formula	space group	functional	result
K2TiP2	Ibam	r²SCAN+rVV10	calculated density 2.17 g/cm3; signed distance to the hull of all other phases (positive above) 3 meV atom⁻¹; cohesive energy of the solid 3.59 eV/atom
HfBeZn	P-6m2	r²SCAN	calculated density 9.47 g/cm3; signed distance to the hull of all other phases (positive above) 54 meV atom⁻¹; cohesive energy of the solid 4.10 eV/atom; D(EF) 0.49 per eV per atom